DFT results

Formula; System; Theory; Remark; Result
a-HfO2–largely disordered HfIr interface, with 7 O/nm² at the interface; -; DFT (r2SCAN); a learned potential made the glass; metal work function after separation from the dielectric 4.658 eV
interface of Hg0.125Cd0.875Te with CdS0.125Se0.125Te0.75, pseudomorphic on CdTe(001); -; HSE06 + SOC; -; "conduction band offset (second layer relative to the first layer) -0.042 eV; valence band offset (first layer relative to the second layer) 0.095 eV; calculated band gap E_g of the first layer 1.013 eV; calculated band gap E_g of the second layer 1.065 eV"
P-4m2 Si3Ge(112) [diamond structure (110)]/I-42d ZnSnP2(110) heterostructure, fit 3; -; r2SCAN+rVV10; not checked against measurements; "valence band offset (film relative to the substrate) 0.27 eV; conduction band offset (film relative to the substrate) -0.56 eV"
SrO(110)/Pd(001) interface; -; r2SCAN+rVV10; -; interfacial separation 2.28 Å
Y2C contact on ZnTe(110); -; r2SCAN with HSE06 band edges; this method failed its lab check; "n-SBH 0.59 eV; p-SBH 1.36 eV"
F-43m CdTe(100)/Aea2 Si2CN4(100) heterostructure; -; r2SCAN+rVV10 with HSE06 band edges; -; "valence band offset (film relative to the substrate) 1.39 eV; conduction band offset (film relative to the substrate) -3.09 eV"
interface of GaN with Al0.875Ga0.125N, pseudomorphic on GaN(0001); -; HSE06 + SOC; -; "conduction band offset (second layer relative to the first layer) 1.111 eV; calculated band gap E_g of the first layer 3.223 eV; calculated band gap E_g of the second layer 4.799 eV"
Fm-3m TiN(100) on Pnma PbCl2(100); -; r2SCAN+rVV10 with HSE06 band edges; this method failed a lab check: a barrier's change between two metals on one substrate; p-SBH 3.96 eV
Te-on-Sb substitutional defect at the interface of InAs on (001)-oriented GaSb; 1.33×10¹⁴/cm²; hybrid DFT (HSE06); -; "energy difference ΔE (Sb site in the bulk-like region of GaSb minus main interfacial site) 0.16 eV; energy relative to the main interface site (Sb site, third atomic layer of GaSb) 0.13 eV; relative energy when substituting for Sb in the first GaSb atomic layer (main interface site = 0) 0.00 eV"
largely disordered ReSc on amorphous ZrO2 with 2 O/nm² between them; -; DFT (r2SCAN); a learned potential made the glass; "metal work function after separation from the dielectric 3.328 eV; unrelaxed work of separation 5.114 J/m2"
V5Si3 contact on Ga2AsP(001); -; DFT (r2SCAN); -; interface energy per unit area 1.28 J/m2
a-Nb0.9In0.1O2.4 on a 4H-SiC substrate; -; r2SCAN with hybrid band edges; "a learned potential made the glass; this method failed a lab check: barrier for electrons"; electron injection barrier -0.196 eV
F-43m GaN(110)/Pnma YScO3(100) interface; -; r2SCAN+rVV10; -; "W_sep 2.17 J/m2; shortest distance across the interface 1.85 Å; interfacial dipole energy 1.08 eV"
a-HfO2–largely disordered Ca interface, with 2 O/nm² at the interface; -; DFT (r2SCAN); a learned potential made the glass; "metal work function after separation from the dielectric 3.049 eV; unrelaxed work of separation 3.313 J/m2"
Sc contact on ZnO(10-10); -; r2SCAN with HSE06 band edges; this method failed its lab check; "n-SBH -0.48 eV; p-SBH 2.98 eV"
P21/c MoO2(010)/Cmcm Ca3VN3(010) interface; -; r2SCAN+rVV10; -; "shortest distance across the interface 2.29 Å; interfacial dipole energy 2.32 eV"
HfSi2 contact on Si(001), with interfacial Al; -; r2SCAN with HSE06 band edges; this method failed its lab check; "n-SBH 0.52 eV; p-SBH 0.60 eV"
BaO-terminated BaTiO3(001)/Bi(0001) interface; -; r2SCAN+rVV10; this method failed a lab check: a work of adhesion's change between two substrates; "W_sep 0.37 J/m2; work of adhesion (capped at twice the metal surface energy) 0.37 J/m2; θ_c 79 °"
ZrAl3 contact on 6H-SiC(000-1); -; DFT (r2SCAN); -; interface energy per unit area 1.81 J/m2
Pm-3m KMgH3(100)/Immm K2PtS2(011) heterostructure; -; r2SCAN+rVV10 with HSE06 band edges; -; "valence band offset (film relative to the substrate) -0.90 eV; conduction band offset (film relative to the substrate) 0.31 eV"
Pnma LaAsTe(001)/F-43m ZnS(110) heterostructure; -; r2SCAN+rVV10 with HSE06 band edges; -; "valence band offset (film relative to the substrate) 1.98 eV; conduction band offset (film relative to the substrate) -0.97 eV"
Ti-terminated PbTiO3(100)/Pt3Sn(111) interface; -; r2SCAN+rVV10; this method failed a lab check: a work of adhesion's change between two substrates; "W_sep 1.06 J/m2; work of adhesion (capped at twice the metal surface energy) 1.06 J/m2; θ_c 112 °"
P6/mmm YCu5(10-10)/Amm2 SrNb6O16(010) interface; -; r2SCAN+rVV10; -; "shortest distance across the interface 2.07 Å; interfacial dipole energy -1.80 eV"
amorphous Hf0.8Al0.2O1.63N0.18 on 4H-SiC; -; DFT (r2SCAN); a learned potential made the glass; "insulator density 8.053 g cm⁻³; ion-clamped dielectric constant of the insulator 4.076"